| formula | space group | system | theory | remark | result |
|---|---|---|---|---|---|
| bond scission in adsorbed SiClF2 yielding SiF2* + Cl* on the Ni/Si termination of NiSi(010) (Miller indices for b < a < c) | - | - | harmonic transition-state theory on RPBE//rev-vdW-DF2 | - | log10 k_fwd (s⁻¹) at 200 °C 10.8; log10 k_fwd (s⁻¹) at 300 °C 11.2; log10 k_fwd (s⁻¹) at 400 °C 11.4; log10(k_rev/s⁻¹) at 300 °C, per site at unit coverages 7.2 |
| bare AlN(10-10) | - | band of the Mo-O stretch of O bonded to Al and Mo (mixed with the Al-O stretch of O bonded to Al and Mo; one mode per cell) at the reacting site after the step MoO2Cl2 → MoO2Cl* + Cl*, 0.9 nm² cell | GGA-PBEsol | not checked against measurements; the product may have lower forms | infrared band strength per cell for out-of-plane polarisation 0.3 km/mol |
| wurtzite GaN with B on 8.33% of the cation sites | - | (0001) film at -3% biaxial strain, one quasi-random Ga44B4N48 cell, single domain | r²SCAN+rVV10 | - | frozen-ion elastic constant C33 545 GPa |
| amorphous MgSiO3 | - | reaction Mg-O + HF → Mg-F + H-O of one molecule with one Mg-O bond, at one 2.02 Å bond picked for a low product, with the attacked Mg bonded to 5 O, and the leaving O to 1 Si and 2 Mg at angles of 91° and 137° to the bond | PBE0-D3(BJ) on r²SCAN+rVV10 geometries | barely checked against measurements; a learned potential made the glass; other bonds change too; probably about 0.2 eV too low, to judge by coupled cluster on molecules; the search is unsure in glasses with a metal; a higher saddle may lie on the way; counted from a lower form of the glass | energy of the activated complex relative to the free gas and the bare glass 0.05 eV |
| van der Waals stack of 5 WSe2 monolayers in AbA-BcB-AbA-BaB-AcA registry | - | stacking notation starts at the bottom, capitals mark anions | rev-vdW-DF2 | not checked against measurements | lattice constant set equal to that of the freestanding monolayer 3.299 Å; Eb per interface 22.63 meV/Å²; Δφ (electrostatic potential in vacuum, above minus below) -53.2 mV; out-of-plane dipole moment per unit area P_2D (positive upward) -0.471 pC/m |
| the reaction Mo(PhEt)2(g) + 8 HCHO(g) → Mo(s) + 8 C2H2(g) + 8 CO(g) + 10 H2(g) | - | PhEt: ethylbenzene | RPBE//rev-vdW-DF2 | this method missed its lab check, putting depositions too far uphill | E_elec(products) − E_elec(reactants) 20.28 eV; Gibbs free energy of reaction at 200 °C and 1 bar partial pressure of each gas 5.96 eV; Gibbs free energy of reaction at 300 °C and 1 bar partial pressure of each gas 3.50 eV; Gibbs free energy of reaction at 400 °C and 1 bar partial pressure of each gas 1.02 eV |
| chlorine segregated at the Rh(111)∥TiN(001) coincidence interface | - | on the highest-compression Rh site, 1 solute per 1.00 nm², 16:11 surface-cell ratio, 4.3° in-plane rotation, TiN under 2.4% and -0.8% strain | r²SCAN | not checked against measurements; an idealized interface, with no sites tried inside the TiN | energy of the segregated solute minus that of the solute on a substitutional site in bulk Rh -0.41 eV |
| adsorbed layer of P atoms on Cu(111) | - | in-plane cell area 0.9 nm² | r²SCAN+rVV10//rev-vdW-DF2 | - | mean formation energy per adsorbate at 1.1 per nm², against PH3(g) and H2(g) -0.63 eV; mean formation energy per adsorbate at 4.4 per nm², against PH3(g) and H2(g) -0.78 eV; mean formation energy per adsorbate at 6.7 per nm², against PH3(g) and H2(g) -0.74 eV; mean formation energy per adsorbate at 8.9 per nm², against PH3(g) and H2(g) -0.74 eV; mean formation energy per adsorbate at 11.1 per nm², against PH3(g) and H2(g) -0.67 eV; mean formation energy per adsorbate at 13.3 per nm², against PH3(g) and H2(g) -0.62 eV |
| GaCu2Sr | R-3m, #166 | - | HSE | not checked against measurements | G/A (ballistic) across (0001) 0.253 ×10¹⁵ S/m²; G/A (ballistic) across (10-10) 0.754 ×10¹⁵ S/m²; G/A (ballistic) across (11-20) 0.739 ×10¹⁵ S/m²; G/A (ballistic) across (10-11) 0.733 ×10¹⁵ S/m²; average Sharvin conductance per unit area over all plane orientations 0.624 ×10¹⁵ S/m² |
| a free-standing (111) film of 5 cation layers cut from polar orthorhombic (Pca21) ZrO2 | - | polar axis c, with 6 H2O taken up on each face per 46 Å² cell | r²SCAN+rVV10 | not checked against measurements; includes the effect of the field from its faces' net charge | excess normal force per unit width per face along the 7.17 Å cell edge (positive in tension) -1.17 N/m; surface excess stress per side of the slab, at right angles to the 7.17 Å cell axis (negative if compressive) -0.08 N/m; absolute off-diagonal in-plane component of the excess stress tensor per face, with one axis along the 7.17 Å cell edge 0.29 N/m |
| strontium-doped ZrO2 in the polar Pca2_1 phase, Sr on 3.12% of cation sites with compensating V_O on 1.56% of O sites | - | film orientation (001), biaxial strain -3%, alloy model: one Zr31SrO63 SQS, domain state: single, tensor axes: 1 = long axis, 3 = P direction from the fluorite reference | GGA-PBEsol | not checked against measurements | piezoelectric stress coefficient e31 -0.42 C/m²; piezoelectric stress coefficient e32 -2.19 C/m²; piezoelectric stress coefficient e15 0.02 C/m²; piezoelectric stress coefficient e24 0.85 C/m² |
| 180° DW on (010) in o-HfO2 (Pca21) | - | with the tetragonal pattern reversed and the polar layers shifted by half a cell, strained across the polar axis by 0% along a and +3% along b | GGA-PBEsol | not checked against measurements; the cell's two walls differ | domain wall energy 358.1 mJ/m²; barrier to translate the whole wall by one step with each O remaining in its original cation tetrahedron 233.4 mJ/m² |